{"formula": "low-density non-crystalline InGaZnO₄ (mass density 5.24 g/cm³)", "case": "O atom (neighbours Ga at 1.93 Å (which has 5 O), Zn at 1.97 Å (4 O), In at 2.18 Å (5 O), In at 2.34 Å (4 O); 4.65 Å from the defect) at an O vacancy holding one H (charge 0; as H on metal; the missing O was bonded to 1 In, 1 Ga and 1 Zn; nearest metals Ga at 1.7 Å, Zn at 1.9 Å, Zn at 2.9 Å, In at 3.1 Å and In at 3.6 Å)", "xc": "HSE06 on r2SCAN geometries", "remark": "a learned potential made the glass; it may ionize in a larger cell", "atomic s spin population ρs in the PAW sphere [electrons]": 0.007, "p contribution to the atom's net spin in its projector augmented-wave (PAW) sphere [electrons]": 0.038}